{"formula": "tetragonal K2BeO2", "sg": "I4/mmm, No. 139", "xc": "HSE06 hybrid DFT", "energy of formation [eV/atom]": -1.80}
{"formula": "cubic MgYAg2", "sg": "Fm-3m, No. 225", "xc": "SCAN+rVV10", "density of states within about 0.2 eV of the Fermi level [states/eV per atom]": 0.624, "mean Fermi velocity [10⁵ m/s]": 5.851}
{"formula": "cubic Zn2TiO4 (dizinc titanate)", "sg": "Fd-3m, No. 227", "case": "on the lattice of Zn2HfO4", "observed": "unstrained Zn2TiO4 (cubic inverse spinel, Fd-3m): optical gap 3.56 eV (direct Tauc plot, phase assigned within multiphase powder, diffuse reflectance Tauc plot)", "xc": "PBEsol+DMFT", "calculated band gap [eV]": 4.18}
{"formula": "AlB2-type ZrB2", "sg": "P6/mmm", "case": "+6.75% shear strain between [11-20] and [1-100]", "xc": "DFT-LDA", "density of states within about 0.2 eV of the Fermi level [states/eV per atom]": 0.100, "energy relative to the unstrained cell [meV/atom]": 38.75, "shear stress [GPa]": 18.44}